DFT results

Compound	Space group	System	Functional	Remark	Result
isolated neutral Y–I diatomic system	-	spin treatment: unrestricted, state: lowest found	scalar-relativistic r2SCAN	-	net number of unpaired spins at a separation of 1.6 Å 2; net number of unpaired spins at a separation of 1.8 Å 0.00; net number of unpaired spins at a separation of 2 Å 0.00; net number of unpaired spins at a separation of 2.2 Å 0.00; net number of unpaired spins at a separation of 2.4 Å 0.00
the reactant complex of the gas-phase protolysis BCl3 + NH3 → BCl2NH2 + HCl	-	singlet	ωB97X-D3(BJ)	-	H–Cl distance (bond formed in the reaction) 2.88 Å; bond order (Mayer) of the H–Cl bond formed on going from reactants to products 0.00
gas-phase dissociative ionization e⁻ + Ta(NtBu)(NH2)3 → Ta(NH2)3 + NtBu⁺ (rearranged) + 2 e⁻	-	-	PBE0-D3(BJ)//ωB97X-D3(BJ)	not checked against measurements	0 K thermochemical threshold energy 12.03 eV
amorphous Si3N4 with 4.3 NH2 and 4.3 NH per nm²	-	inhibitor layer of 1,2,4-triazole (bound by triazole + NH2* → C2H2N3* + NH3), 1.16 nm² cell	ωB97M-V//r2SCAN+rVV10	r2SCAN+rVV10 missed its lab check on layers' densities and losses; one patch of a glass that a learned potential made; the slab has a lower form; this layer may not form	incremental reaction energy per molecule from 0 to 0.9 molecules per nm² -0.54 eV; incremental reaction energy per molecule from 0.9 to 1.7 molecules per nm² -0.47 eV; incremental reaction energy per molecule from 1.7 to 2.6 molecules per nm² -0.16 eV; incremental reaction energy per molecule from 2.6 to 3.4 molecules per nm² 0.05 eV; incremental reaction energy per molecule from 3.4 to 4.3 molecules per nm² -0.01 eV
TiSi₂(131) surface step CH₂N(ad) → HCN(ad) + H(ad) (Strukturbericht C54, Si/Ti-terminated, cell edges a < b < c)	-	-	rev-vdW-DF2	not checked against measurements; the surface itself rearranges	surface reaction energy ΔE, each adsorbate in its own cell 0.72 eV
gas-phase dissociative electron attachment e⁻ + SiH2(OEt) → SiH2 + OEt⁻	-	-	CCSD(T)//ωB97X-D3(BJ)	not checked against measurements	0 K thermochemical threshold energy 2.07 eV
β-PbF2(111)	-	reaction Pb* + F* + Al(CH3)3(g) → Pb(CH3)* + AlF(CH3)2(g) at a top Pb atom (originally bonded to 7 F), 1.35 nm² cell	rev-vdW-DF2//r2SCAN+rVV10	not checked against measurements	ligand-uptake reaction energy 0.97 eV
substitutional Cl on one Si site 1.5 Å below the Si-terminated CoSi₂(111) surface	-	-	BEEF-vdW on rescaled rev-vdW-DF2 geometries	the same calculation in rev-vdW-DF2 missed its lab check on pure metals; the thin clean slab is slightly more stable with its upper planes slid; metastable, as the impurity lies over 1 eV lower away from the site	Cl_Si defect formation energy with chemical potentials fixed by gas-phase HCl minus ½ H₂ for Cl and the elemental solid for Si 3.38 eV; solute segregation energy (zero at the corresponding site 6.1 Å deep, negative where this site is more stable) 0.05 eV
Nb2CAs MAX phase	P63/mmc	r2SCAN structure	PBEsol + Boltzmann transport with a constant relaxation time	the same calculation in r2SCAN missed its lab check on Hall coefficients for a constant mean free path	ordinary Hall effect (OHE) coefficient in a weak a-axis magnetic field at 295 K (negative for electrons) -1.45 ×10⁻¹⁰ m³/C; low-field ordinary Hall coefficient R_H at 295 K for B ∥ c -1.60 ×10⁻¹⁰ m³/C; direction-averaged ordinary low-field Hall coefficient R_H at 295 K (negative for electrons) -1.50 ×10⁻¹⁰ m³/C
orthorhombic trinickel boride	Pnma	-	optB88-vdW//rev-vdW-DF2	not checked against measurements	Δ_fH at T = 298 K within the harmonic approximation -0.242 eV atom⁻¹
Mo2 cluster on Ag(111)	-	best structure from the search, no reaction with the substrate	r2SCAN+rVV10	this method missed its lab check	binding energy per atom relative to isolated adatoms (positive = bound) 1.07 eV; dissociation energy for loss of one atom as an isolated adatom 2.13 eV; energy per metal atom referenced to the bulk phase of the metal 2.98 eV; cohesive energy per atom of the adsorbed cluster, including its bonding to the surface, vs. free atoms (positive = bound) 3.01 eV
amorphous In-Ga-Zn oxide (In:Ga:Zn = 1:3:6)	-	O atom (neighbours Zn at 1.93 Å (which has 4 O), Zn at 1.96 Å (4 O), Zn at 2.03 Å (5 O), In at 2.21 Å (5 O)), defect-free, quenched sample 3, 1 eV broadening, energy scale calibrated to ZnO's measured peak	r2SCAN with a full core hole	such values missed their lab check; a learned potential made the glass	oxygen K-edge photoabsorption onset (defined by σ reaching 0.25 Mb) 532.11 eV; center of mass of the O K-edge XAS spectrum between 528 and 548 eV 538.71 eV; energy of the 1st of 3 peaks in the oxygen K-edge X-ray absorption spectrum 534.0 eV; O K-edge absorption peak energy (2nd of 3 peaks) 538.9 eV; O K-edge photoabsorption peak location (no. 3 of 3) 542.7 eV
zircon-type hafnium(IV) silicate	-	Ti atom occupying a Hf lattice site	r²SCAN	-	nearest-neighbor Ti-O distance (charge state -1) 2.13 Å; magnitude of the Ti displacement from its lattice site for defect charge -1 0.00 Å; nearest-neighbor Ti-O distance (charge state -2) 2.12 Å; magnitude of the Ti displacement from its lattice site for defect charge -2 0.16 Å
reaction Ru(CH2CHCHCH2)(PhEt)* → Ru(cyclo[C(CHCH3)CHCHCHCHCH])(CH2CHCHCH2)* + H* on Ru(0001) precovered with 3.8 NH per nm²	-	1.59 nm² cell, PhEt: ethylbenzene	harmonic transition-state theory on rev-vdW-DF2	this method missed its lab check on clean surfaces' barriers; may be too fast, as any rise to the separated fragments isn't counted	log10(k_f/s⁻¹) at 200 °C 13.0; log10(k_f/s⁻¹) at 300 °C 13.0; log10(k_f/s⁻¹) at 400 °C 13.0; log10 of the reactive uptake coefficient at 300 °C, excluding site blocking by the layer 0.0
hexagonal LaPdSb	P6₃/mmc	-	r²SCAN	without dispersion, so weakly bound layers or chains may lie too far apart	lattice constant a 4.625 Å; unit-cell parameter c 8.285 Å
amorphous InGaZnO₄ (a-InGaZnO₄)	-	O atom (bonded to 2 Ga and 1 Zn; to 1 In, 2 Ga and 1 Zn without the defect; 3.25 Å from the defect) at an O vacancy holding two H (charge +2; as one H on metal and a hydroxyl; the missing O was bonded to 2 Ga and 1 Zn; nearest metals Ga at 1.8 Å, Ga at 1.9 Å, Zn at 2.5 Å, Zn at 3.9 Å and Ga at 3.9 Å)	r²SCAN	not checked against measurements; a learned potential made the glass; without the cell's charged background, about 0.2 eV higher per unit of positive charge; with the core hole its sign may differ	O 1s binding energy shift without final-state effects, relative to the O average in the defect-free film 0.12 eV; initial-state O 1s core-level shift (CLS) from the same atom's binding energy in the pristine structure -0.63 eV
4H-carborundum	P6₃mc	Sc atom occupying a Si lattice site neighboring interstitial H, 4H polytype, charge state 0, point group Cs	HSE06 at r2SCAN's lattice	-	d(H–C) at the defect 1.085 Å
homogeneous gas reaction in which RuCl₂(CO)₂ oxidatively adds NH₃ to afford RuH(NH₂)Cl₂(CO)₂	-	-	ωB97X-D3(BJ)	-	ΔS_rxn at 298 K and 1 bar -151.1 J/(mol K); ΣZPE(products) − ΣZPE(reactants) 3.9 kJ mol⁻¹
TiO₂ in the rutile structure with Si occupying 1 of the Ti sites in 8 formula units	-	(101) film coherently strained to MoO₂, space group P1, axes of the ideal rutile cell	LDA	not checked against measurements; the cell is polar, so this may be a frozen ferroelectric's response; undoped rutile TiO2 comes out much too soft; includes local shifts around the defects	ionic dipole moment per unit volume from formal charges 4.7 μC cm⁻²
Nb_3 cluster on monolayer WSe₂	-	best structure from the search, no reaction with the substrate	PBEsol	the same calculation in r2SCAN+rVV10 missed its lab check; the program warned about an electronic state; a cluster changed between flat and heaped in this method	cohesive energy per atom of the adsorbed cluster, including its bonding to the surface, vs. free atoms (positive = bound) 4.43 eV
cluster of 5 W atoms on the bare TiN(100) surface	-	without surface reaction	r2SCAN+rVV10	this method missed its lab check; the program warned about an electronic state	energy of the heaped or upright form less the flat-lying form -0.76 eV
gaseous WO2F2	-	-	PBE0-D3(BJ)	-	d(W-F), central atom to ligand 1.842 Å; d(W-O), central atom to ligand 1.687 Å; IAO atomic charge at the W center 2.09 e; Bader charge on the central W 3.02 e
gas-phase reaction SF₅Br⁻ → SF₄Br + F⁻	-	-	ωB97M-V//ωB97X-D3(BJ)	not checked against measurements; a species has a lower, rearranged form	ΔE of dissociation at 0 K 3.91 eV
wurtzite AlN alloyed with Y at 16.7% of the cation sites	-	(0001)-oriented film at -3% epitaxial strain, biaxial, one Al₄₀Y₈N₄₈ special quasirandom structure, uniform switching through the hexagonal layered (h-BN-type) phase	r²SCAN	not checked against measurements	ferroelectric switching barrier 564.4 meV per formula unit; energy of the switched state relative to the initial state, with the dopant sites unchanged 7.9 meV per formula unit
antipolar orthorhombic (Pbca) ZrO2 with Y on 6.25% of the cation sites, Sc on 6.25% of the cation sites and compensating vacancies on 3.12% of the O sites	-	stress-free, one quasi-random Zr28Y2Sc2O62 cell	PBEsol	not checked against measurements	minimum pseudocubic lattice parameter 5.061 Å; intermediate axis length of the pseudocubic unit cell 5.099 Å; longest pseudocubic lattice parameter 5.229 Å
N₂H₄ adsorbed on bare θ-TaN(0001), ending in Ta	-	not dissociated, surface concentration 1.12E14 cm-2	r2SCAN+rVV10	the surface is metastable, as it has a lower form; at best metastable, as a reacted form is lower in r2SCAN+rVV10	adsorption-induced deformation energy of the surface 0.14 eV; molecular deformation energy on adsorption 0.30 eV; interaction energy between the deformed adsorbate and the deformed surface -2.51 eV; adsorption energy contribution from nonlocal vdW correlation -0.30 eV; change in zero-point vibrational energy on adsorption 0.07 eV; maximum harmonic frequency of the adsorbate 3450 cm-1
perovskite KNbO3	-	(001) film at +1% biaxial strain, space group Amm2, pseudocubic axes a ≤ b	PBEsol on r2SCAN+rVV10 geometries	not checked against measurements	mean Z*_aa(O) -2.84 e; mean oxygen dynamical effective charge along the b axis -2.84 e; Born effective charge along c averaged over all O ions -3.34 e
dissociation of adsorbed CH₃NC(CH₃)NCH into adsorbed CH₃NC(CH₃)NC and H on the Al/Ni-terminated NiAl(110) surface	-	-	rev-vdW-DF2	not checked against measurements	surface reaction energy ΔE, each adsorbate in its own cell 0.21 eV
rhombohedral lanthanum aluminum oxide	-	vacant Al site neighboring a vacant O site, charge-state-specific ground-state geometry	HSE06	rough, as the host's stress is far from linear; not checked against measurements	ΔE^f (q = -3, E_F = E_v, hydrostatic, ΔV/V_0 = -1.5%) 122 meV; ΔE^f (q = -3, E_F = E_v, hydrostatic, ΔV/V_0 = +1.5%) -139 meV; ΔE_form (+2% biaxial strain, (001) plane, q = -3, E_F at VBM) -611 meV; strain-induced shift in formation energy for the lowest-energy defect orientation, uniaxial stress along [100], -1% strain, q = -3, E_F = E_VBM -250 meV; strain-induced shift in formation energy for the lowest-energy defect orientation, uniaxial stress along [100], +1% strain, q = -3, E_F = E_VBM -178 meV
one adsorbed F atom on an Cu(111) substrate	-	-	r2SCAN+rVV10	this method missed its lab check on barriers	hopping barrier along the easiest diffusion direction 0.118 eV
isolated neutral Ag–Sn diatomic system	-	pair energy minus the sum of the isolated-atom energies, lowest state found	scalar-relativistic ωB97M-V	not checked against measurements	V(r = 0.8 Å) 656.3 eV; V(r = 0.9 Å) 413.2 eV; V(r = 1 Å) 267.3 eV; V(r = 1.1 Å) 175.4 eV; V(r = 1.2 Å) 113.9 eV; V(r = 1.3 Å) 72.87 eV
reaction Zr(N(CH3)2)* + H* → Zr* + HN(CH3)2* on Si-terminated ZrSi2(021) (axes c < a < b)	-	-	harmonic transition-state theory on rev-vdW-DF2	this method missed its lab check on barriers	lg(k_f/s⁻¹) at 200 °C, site-normalised, unit coverages -10.6; lg(k_f/s⁻¹) at 300 °C, site-normalised, unit coverages -6.7; lg(k_f/s⁻¹) at 400 °C, site-normalised, unit coverages -3.9; log10 of the site-normalized backward rate constant in s⁻¹ at unit coverages, 300 °C 4.7